{"compound": "rhombohedral gallium aluminum phosphide GaAlP2(11-20) slab", "space_group": "R-3m, No. 166", "system": "7.7 Å thin film", "method": "r²SCAN+rVV10", "EA [eV]": 4.3}
{"compound": "ZrI2 (zirconium diiodide)", "system": "I-site S (SI) (site 1 of 2) in a sheet, site fraction 1/24", "method": "r²SCAN+D3(BJ)-ATM", "remark": "doubtful", "EA [eV]": 3.8}
{"compound": "trigonal cesium thorium iodide Cs2ThI6(10-10) slab", "space_group": "P-3m1, No. 164", "system": "21.7 Å thin film", "method": "HSE06", "EA [eV]": 2.1}
{"compound": "orthorhombic MgCd2SSe2(010) slab", "space_group": "Cmc2_1, No. 36", "system": "7.3 Å thin film", "method": "TASK", "EA [eV]": 2.9}
{"compound": "hexagonal CmCl3(0001) slab", "space_group": "P6_3/m, No. 176", "system": "10.3 Å thin film", "method": "r2SCAN", "EA [eV]": 3.8}
{"compound": "Al5P3As2", "space_group": "Cm", "system": "(010) surface, 7.8 Å film", "method": "WC", "EA [eV]": 4.2}
{"compound": "SnGe4Si", "space_group": "Cm", "system": "(010) surface, 8.2 Å film, hydrogen-capped", "method": "HSE12s", "EA [eV]": 3.1}
{"compound": "BeCdSe2", "space_group": "Pna21", "system": "(100) surface, 6.7 Å film", "method": "TASK", "EA [eV]": 2.8}
{"compound": "rhombohedral mercury zinc telluride Hg3ZnTe4(11-20) slab", "space_group": "R3m, No. 160", "system": "11.3 Å thin film", "method": "r2SCAN", "EA [eV]": 4.3}
{"compound": "orthorhombic Y2Te3 (yttrium(III) telluride)", "space_group": "Fddd, No. 70", "system": "(001) slab, 19.3 Å thin film", "method": "r2SCAN", "EA [eV]": 4.0}
{"compound": "Sc2InN3", "space_group": "Cmcm", "system": "(001) surface, 4.5 Å film", "method": "LDA", "EA [eV]": 3.0}
{"compound": "trigonal potassium rhodium selenide KRhSe2(11-20) slab", "space_group": "P-3m1, No. 164", "system": "9.6 Å thin film", "method": "PBEsol", "EA [eV]": 3.5}
{"compound": "trigonal AlAsSiS", "space_group": "P3m1, No. 156", "system": "2D slab, 3 monolayers", "method": "LDA", "remark": "doubtful", "EA [eV]": 5.3}
{"compound": "clinopyroxene CaFeGe2O6(001) slab", "system": "5.2 Å thin film", "method": "HSE06", "remark": "doubtful: this k-mesh is coarse for a metal", "EA [eV]": 3.3}
{"compound": "GaAl4P4As", "space_group": "Cm", "system": "(010) surface, 7.8 Å film", "method": "HSE06", "EA [eV]": 4.1}
{"compound": "trigonal Hg2Zn2SeTe3(11-20) slab", "space_group": "P3m1, No. 156", "system": "6.6 Å thin film", "method": "WC", "EA [eV]": 4.0}